First-principles data

- pyrite platinum pernitride, missing Pt atom: r2SCAN with HSE06 band edges (remark: further charges may be stable) ε(+2/+1) − E_v 0.52 eV, E_c − ε(+2/+1) 1.93 eV, ε(+1/0) − E_v 0.81 eV, donor ionization energy (+1/0) 1.64 eV, acceptor ionization energy (0/-1) 1.06 eV, E_c − ε(0/-1) 1.39 eV